DFT results

r2SCAN predicts that NbZrLi4Te2O12 (P1) has a bulk modulus B of 124 GPa.
r2SCAN gives CuSi2P3 (Cc) a net spin moment of 0.00 Bohr magnetons per atom.
HSE06 predicts that Ba3Ti3O6(BO3)2 (P-62m) has a calculated E_gap of 3.73 eV.
r2SCAN gives Na4TiO4 (P-1) a net spin moment of 0.00 Bohr magnetons per atom.